| Crystal | Symmetry | Case | Theory | Remark | Result |
|---|---|---|---|---|---|
| Z-phase TaCrN | P4/nmm | (100) surface, 6.0 Å film | PBEsol | - | mean NN distance 2.021 angstrom; slab thickness between the outermost nuclei 4.593 angstrom; minimum interatomic distance 1.962 angstrom |
| Rh₄Zr₃Mg | R-3m | (11-20)-oriented surface, 6.8 Å slab | r2SCAN | - | mean NN distance 2.697 angstrom; slab thickness between the outermost nuclei 5.022 angstrom; minimum interatomic distance 2.632 angstrom |
| Au₂InSb | Pmmn | (100)-oriented surface, 8.8 Å slab | PBEsol | - | mean NN distance 2.753 angstrom; slab thickness between the outermost nuclei 6.608 angstrom; minimum interatomic distance 2.698 angstrom |
| CuCa₃N₂O | P4/mmm | (110)-oriented surface, 7.4 Å slab | r2SCAN | - | mean NN distance 2.097 angstrom; slab thickness between the outermost nuclei 5.065 angstrom; minimum interatomic distance 1.794 angstrom |
| Al₂AgCo | I-4m2 | (100)-oriented surface, 7.3 Å slab | r2SCAN | - | mean NN distance 2.406 angstrom; slab thickness between the outermost nuclei 6.570 angstrom; minimum interatomic distance 2.314 angstrom |
| Mn | Cmcm | (001) surface, 13.1 Å film | r2SCAN | doubtful | mean NN distance 2.274 angstrom; slab thickness between the outermost nuclei 11.30 angstrom; minimum interatomic distance 2.244 angstrom |
| Mn5FeCo6 | Cmmm | (010) surface, 11.9 Å film | r2SCAN | - | mean NN distance 2.448 angstrom; slab thickness between the outermost nuclei 10.13 angstrom; minimum interatomic distance 2.429 angstrom |
| Zr₂S₃ | C2/m | (010)-oriented surface, 21.4 Å slab | r2SCAN | - | mean NN distance 2.522 angstrom; slab thickness between the outermost nuclei 20.10 angstrom; minimum interatomic distance 2.450 angstrom |
| InSbSTe₂ | Pm | 2D slab, number of layers: 1 | HSE06+D3 | - | mean NN distance 2.726 angstrom; out-of-plane distance between the outermost atoms 7.090 angstrom; unit cell dimension a 4.202 angstrom; unit-cell parameter b 7.043 angstrom |
| Bi₂Mn₂Ba | I4/mmm | (101)-oriented surface, 4.3 Å slab | PBEsol | not the ground state | mean NN distance 2.851 angstrom; slab thickness between the outermost nuclei 3.210 angstrom; minimum interatomic distance 2.679 angstrom |
| Cu₃Pt | I4/mmm | (100)-oriented surface, 3.7 Å slab | r2SCAN | - | mean NN distance 2.517 angstrom; slab thickness between the outermost nuclei 1.985 angstrom; minimum interatomic distance 2.516 angstrom |
| PdPt₂Ti₂ | P4/mbm | (100)-oriented surface, 10.9 Å slab | r2SCAN | - | mean NN distance 2.624 angstrom; slab thickness between the outermost nuclei 9.843 angstrom; minimum interatomic distance 2.533 angstrom |
| NiPt₂Co | - | (100)-oriented slab, ~9 Å slab cut parallel to {110} of the tetragonal parent structure, with Pd occupying the outermost Pt sites | PBEsol | - | mean NN distance 2.544 angstrom; out-of-plane distance between the outermost atoms 7.584 angstrom; nearest-neighbour separation between a substitutional atom and the host film 2.597 angstrom |
| SnVS₂Se₂ | P2/m | 2D slab, 2L | rev-vdW-DF2 | - | mean NN distance 2.458 angstrom; out-of-plane distance between the outermost atoms 9.069 angstrom; average layer spacing d_avg 5.806 angstrom |
| Sr₂TeBr₂ | R-3m | 2D slab, 3L | HSE06+D3 | - | mean NN distance 3.120 angstrom |
| Au₂NiMo | P4mm | (110)-oriented surface, 7.8 Å slab | r2SCAN | - | mean NN distance 2.567 angstrom; slab thickness between the outermost nuclei 6.250 angstrom; minimum interatomic distance 2.413 angstrom |
| plutonium | Fddd | (010)-oriented surface, 12.4 Å slab | r2SCAN | - | mean NN distance 2.340 angstrom; slab thickness between the outermost nuclei 10.90 angstrom; minimum interatomic distance 2.288 angstrom |
| RbNbCl6 | R-3m | (11-20) surface, 14.4 Å film | HSE06 | - | mean NN distance 2.492 angstrom; slab thickness between the outermost nuclei 13.33 angstrom; minimum interatomic distance 2.330 angstrom |
| IrMnMoSi | F-43m | (110)-oriented surface, 6.3 Å slab | r2SCAN | doubtful | mean NN distance 2.543 angstrom; slab thickness between the outermost nuclei 4.563 angstrom; minimum interatomic distance 2.507 angstrom |
| TlCdSbCl6 | P312 | (11-20) surface, 3.4 Å film | r2SCAN | - | mean NN distance 2.519 angstrom; slab thickness between the outermost nuclei 3.243 angstrom; minimum interatomic distance 2.433 angstrom |
| ScAlGe | Cmcm | (100) surface, 9.8 Å film | r2SCAN | - | mean NN distance 2.693 angstrom; slab thickness between the outermost nuclei 7.965 angstrom; minimum interatomic distance 2.634 angstrom |
| Fe2PtPdNi2 | P4/mmm | (110) surface, 7.4 Å film | r2SCAN | - | mean NN distance 2.458 angstrom; slab thickness between the outermost nuclei 5.839 angstrom; minimum interatomic distance 2.366 angstrom |
| Sc₃O | P6₃22 | (11-20)-oriented surface, 11.1 Å slab | r2SCAN | - | mean NN distance 2.176 angstrom; slab thickness between the outermost nuclei 10.05 angstrom; minimum interatomic distance 2.045 angstrom |
| In₂RhBa | Cmcm | (001)-oriented surface, 12.0 Å slab | r2SCAN | - | mean NN distance 2.795 angstrom; slab thickness between the outermost nuclei 10.89 angstrom; minimum interatomic distance 2.670 angstrom |